[r²SCAN] Zr4RhCd [P4/mmm]: ρλ along the worst axis = 34.0 ×10⁻¹⁶ Ω m²
[r2SCAN+U+rVV10] NiTl3Cl6 [P21/c]: mean net atomic charge of Tl from Bader analysis = 0.87 e, mean net atomic charge of Ni from Bader analysis = 1.15 e, mean net atomic charge of Cl from Bader analysis = -0.63 e
[r²SCAN] AlPtMgBa [R3m]: free-carrier plasma energy without interband screening = 4.18 eV, lowest principal unscreened plasma frequency = 1.08 eV, lowest plasmon frequency = 2.82 eV, optical transparency window width ΔE above the plasmon = 0.00 eV, Q_LSP (−ε′/ε″) at 633 nm = 0.81, solar absorptivity of the opaque material = 43 %
[r2SCAN+U] MgMn2O(PO4)2 [Pnma]: energy above the convex hull = 47 meV atom⁻¹, mass per unit volume = 3.53 g/cm³
[r²SCAN] Co2AsTe [P-6m2]: occupation n_5s per Te atom = 1.8, occupied Te 5s band centre relative to E_F = -12.41 eV, occupation n_5p per Te atom = 4.3, occupied Te 5p band centre relative to E_F = -4.37 eV
[r²SCAN] LaPd2Zn5 [Immm]: small-sphere absorption in water over the 400–700 nm range = 24 μm²/μm³, small-sphere absorption in water over the 700–1350 nm range = 2.7 μm²/μm³
[r2SCAN+U shifted to the HSE06 gap] RhCoCsF6 [Imma]: calculated energy difference ΔE (absorption onset minus band gap) = 0.40 eV, direct absorption edge (α = 10 μm⁻¹) = 3.46 eV, optical absorption coefficient for vertical transitions at a wavelength of 589 nm = 0.00 per μm, ideal solar cell efficiency for a 0.5 μm thick absorber with direct absorption only = 4.9 %
[r2SCAN+U] La2FeSbO7 [Imma]: elastic stiffness C44 = 82.8 GPa, elastic stiffness C55 = 92.1 GPa, elastic stiffness C66 = 75.6 GPa
[r²SCAN] SrCd2 [Imma]: ε_1 at 633 nm = -11, imaginary permittivity ε″ at 633 nm = 15
[r2SCAN+U+rVV10] VO(SO4)·6H2O [P-1]: calculated energy gap = 2.8 eV
[r2SCAN+rVV10] Tl3NaRb2Cl6 [C2/m]: mean net atomic charge of Rb from Bader analysis = 0.85 e, mean net atomic charge of Na from Bader analysis = 0.89 e, mean net atomic charge of Tl from Bader analysis = 0.72 e, mean net atomic charge of Cl from Bader analysis = -0.79 e
[r²SCAN] Al2Ni7Y3 [R-3m]: spectral extent of optical hyperbolicity = 0.00 eV, interband ε_2 averaged over 800–2500 nm = 46
[r2SCAN+rVV10] CaCs2GeBr6 [Fm-3m]: mean net atomic charge of Cs from Bader analysis = 0.87 e, mean net atomic charge of Ca from Bader analysis = 1.54 e, mean net atomic charge of Ge from Bader analysis = 1.06 e, mean net atomic charge of Br from Bader analysis = -0.72 e
[r²SCAN] BaCuIrO5 [P-1]: elastic stiffness C11 = 105 GPa, elastic stiffness C12 = 36.2 GPa, elastic stiffness C13 = 40.5 GPa, elastic stiffness C22 = 160 GPa, elastic stiffness C23 = 63.2 GPa, elastic stiffness C33 = 127 GPa
[r2SCAN+U] IrCrGdO6 [P-31c]: avg. Bader vol. (Gd) = 14.9 Å3, avg. Bader vol. (Cr) = 7.3 Å3, avg. Bader vol. (Ir) = 10.8 Å3, avg. Bader vol. (O) = 12.9 Å3
[r²SCAN] GaPdAg2F6 [P-1]: occupation n_4p per Ga atom = 0.6, barycentre of the filled part of the Ga 4p band referenced to the valence band edge E_v = -6.08 eV, occupation n_2p per F atom = 5.6, barycentre of the filled part of the F 2p band referenced to the valence band edge E_v = -4.82 eV
[HSE06] Bi14Cd8Ba11 [C2/m]: calculated energy gap = 0.0 eV
[r²SCAN] Au6PtBa12 [R-3]: elastic stiffness C11 = 29.2 GPa, elastic stiffness C12 = 15.6 GPa, elastic stiffness C13 = 16.6 GPa, elastic stiffness C33 = 29.3 GPa, elastic stiffness C44 = 9.9 GPa, elastic stiffness C14 = -1.2 GPa
[r2SCAN+rVV10] HgZrI2 [R3m]: energy above the convex hull = 104 meV atom⁻¹, cohesive energy per atom = 3.10 eV/atom, mass per unit volume = 6.86 g/cm³, E_form (SOC) = -0.660 eV/atom
[r²SCAN] AlInZr4 [C2/m]: interband ε_2 at 3 eV = 18, interband ε_2 at 5 eV = 7.8
[r2SCAN+rVV10] Ca2LaInTe4 [P2/m]: N(E_F) = 0.035 per eV per atom
[r2SCAN+U] Mn4LiK11O16 [I-42m]: electric field gradient V_zz at Li = 0.036 ×10²¹ V/m², (V_xx − V_yy)/V_zz at the Li site = 0.01, magnitude of C_Q(Li) = 0.035 MHz, highest NQR transition frequency for Li = 0.018 MHz, electric field gradient V_zz at Mn = 0.41 ×10²¹ V/m², (V_xx − V_yy)/V_zz at the Mn site = 0.84
[r2SCAN+rVV10] C8H5Br3FNO [P-1]: magnitude of C_Q(N) = 3.57 MHz, highest NQR transition frequency for N = 3.01 MHz, electric field gradient V_zz at F = 27.2 ×10²¹ V/m², (V_xx − V_yy)/V_zz at the F site = 0.12
[r²SCAN] InIr2La2 [C2/c]: avg. Bader vol. (La) = 22.1 Å3, avg. Bader vol. (Ir) = 25.9 Å3, avg. Bader vol. (In) = 23.3 Å3
[r2SCAN+rVV10] AgTe2Se [R3m]: unscreened plasma frequency = 6.45 eV, Fermi velocity v_F (rms) = 8.29 ×10⁵ m/s, ρλ = 10.3 ×10⁻¹⁶ Ω m², minimum plasma frequency = 6.08 eV, largest principal plasma frequency = 7.14 eV, figure of merit ρλ along the optimal transport axis = 8.41 ×10⁻¹⁶ Ω m²
[r²SCAN] Pd2O2F3 [C2/c]: occupation n_4d per Pd atom = 7.9, occupied Pd 4d band centre relative to E_F = -3.97 eV, occupation n_2p per O atom = 4.7, occupied O 2p band centre relative to E_F = -4.26 eV, occupation n_2p per F atom = 5.5, occupied F 2p band centre relative to E_F = -4.44 eV
[r²SCAN] Na2MnTiSe4 [P2/m]: E_f = -1.2 eV/atom
[r²SCAN] Pd3RhSi4 [Pm]: mean net atomic charge of Rh from Bader analysis = -0.83 e, mean net atomic charge of Pd from Bader analysis = -0.63 e, mean net atomic charge of Si from Bader analysis = 0.68 e
[r2SCAN+U] V3Nb2Cr3Li4O16 [Cm]: net spin moment = 0.0 μB per atom
[r2SCAN+U+rVV10 shifted to the HSE06 gap] rubidium tetrachloromanganate(II) (Rb2MnCl4) [I4/mmm]: long-wavelength index of refraction = 1.66, ε_inf = 2.76, n(589 nm) = 1.68, optical birefringence (λ → ∞) = 0.006, optical birefringence at 589 nm = 0.008, Abbe number (ν_d) = 43 [expt.: electronic permittivity 3.2 (K2NiF4 type, along c, 300 K, far-infrared reflectivity)]
[r2SCAN + SOC] Ta2BiK3O9 [P-3m1]: energy separation of the spin-split valence bands = 0.00 meV, valence-band spin-splitting coefficient α = 0.00 eV Å, spin splitting of the conduction band = 0.00 meV, coefficient α of the linear-in-k spin splitting in the conduction band = 0.00 eV Å
[r²SCAN] Nb2W3Mo6 [C2/m]: electronic density of states N(E_F) with SO coupling = 0.47 per eV per atom